amorphous Al2O3 with a surface fluorine density of 7.2 nm⁻², Cl atom (bonded to 2 Al of the surface) of reacted HfCl4 (split into Cl3Hf (on F and O) and Cl (on Al)), areal coverage of 0.90 per square nanometer | r2SCAN ΔSCF on r2SCAN+rVV10 geometries (remark: its lab check passed, but had no case like this; one small patch, and a learned potential made the glass; the surface is metastable, as it has a lower form; other products may be lower) | Cl 2p3/2 BE (vs. E_vac of the adsorbate-free surface, one-point calibration to experiment) 205.79 eV
ZrO2:Y (Pca2₁, 6.25% cation-site substitution, 1.56% of O sites vacant for charge balance), uniform cation-plane-crossing switching path through Pbcm (oxygen crosses), (001) film, ε_biax = +1%, one quasirandom Zr30Y2O63 cell | HSE06 on r2SCAN+rVV10 geometries (remark: not checked against measurements) | polarization reversal barrier 172.7 meV per formula unit
elemental ruthenium(30-32) slab (space group P63/mmc, #194), vicinal surface without reconstruction, (10-11) terraces ending in two closely spaced planes, edge termination ranked second in stability by PBEsol, whose most undercoordinated atom is 6-coordinate Ru | r2SCAN+rVV10 on rescaled PBEsol geometries (remark: not checked against measurements; run without spin, though a magnetic state lies lower) | work function φ 4.72 eV; vs experiment: Ru (hexagonal close packed, P63/mmc): work function 4.71 eV
tetragonal (P42/nmc) Hf0.5Zr0.5O2 with Y on 3.12% of the cation sites and H on 1.56% of the anion sites, stress-free, one quasi-random Zr16Hf15YO63H cell | r2SCAN+rVV10 | ρ 8.139 g/cm³ | effective frequency of the polar phonons 179 cm-1
amorphous In-Ga-Zn oxide (In:Ga:Zn = 2:1:1), O atom (of a hydroxyl; neighbours Zn at 2.00 Å (which has 5 O), In at 2.18 Å (6 O), In at 2.25 Å (6 O); H at 1.007 Å; 1.01 Å from the defect) at interstitial H (charge +1; as a hydroxyl; nearest metals Ga at 2.4 Å, In at 2.5 Å, Zn at 2.6 Å, In at 2.6 Å and Zn at 3.0 Å) | HSE06 ΔSCF on r2SCAN geometries (remark: a learned potential made the glass; without the cell's charged background, about 0.2 eV higher per unit of positive charge) | O 1s core-level binding energy shift relative to the O average in the defect-free film 1.43 eV
gas-phase reaction GaH2(SMe) → GaH2 + SMe | a collision-limit estimate on CCSD(T)//PBE0-D3(BJ) (remark: not checked against measurements) | maximum possible log10 k∞ at 200 °C, k∞ in s⁻¹ -20.8 | maximum possible log10 k∞ at 300 °C, k∞ in s⁻¹ -14.1 | maximum possible log10 k∞ at 400 °C, k∞ in s⁻¹ -9.3
amorphous In-Zn oxide (In:Zn = 1:3), Zn atom (bonded to 4 O at 1.93 to 2.07 Å), defect-free, quenched sample 2 | HSE06 on r2SCAN geometries (remark: such values missed their lab check; a learned potential made the glass) | C_Q (e²qQ/h) of ⁶⁷Zn 22.7 MHz
gaseous Si(NCO)4, name: tetrakis(isocyanato)silane | ωB97M-V//ωB97X-D3(BJ) | energy of the relaxed cation relative to the cation at the neutral geometry -0.43 eV
biaxially strained (−3.0%) clean Si(001)-(2×1), reaction As (adatom) + Si (top layer) → As (top layer) + Si (adatom) (an adatom's exchange into the top layer), cell cross-section 2.22 nm² parallel to the surface | rev-vdW-DF2//r2SCAN+rVV10 (remark: not checked against measurements; a bare dimer is flat rather than buckled in some state) | energy change of the reaction -0.05 eV
O/Ge(100), coverage 9.4 O nm⁻², adsorbed on the clean p(2×2) buckled-dimer reconstruction, simulation cell with a 1.28 nm² cross-section parallel to the surface | r2SCAN+rVV10 (remark: a rebuilt layer, which a real surface needn't reach) | mean Bader charge before the modification, lifted surface Ge bonded to 2 O of the added atoms 0.03 e | mean Bader charge after the modification, lifted surface Ge bonded to 2 O of the added atoms 1.33 e
CoCl2 (bulk) (space group R-3m), etch reaction CoCl2(s) + NMe3(g) → CoCl2(NMe3)(g) | HSE06-D3(BJ)//r2SCAN+rVV10 (remark: only r2SCAN+rVV10 has a lab check's verdict) | overall reaction energy per atom removed 1.01 eV
glassy HfO2, reaction Hf-O + H2 → Hf-H + H-O of one molecule with one Hf-O bond, at one representative 2.17 Å Hf–O bond, attacked Hf coordinated by 7 O, leaving O by 4 Hf at 101°, 106° and 130° to that bond | r2SCAN+rVV10 (remark: a learned potential made the glass; rough, as the saddle's unstable mode wasn't resolved; the attacked bond doesn't fully break) | zero-point energy correction to the transition-state energy relative to the free gas and the empty glass 0.19 eV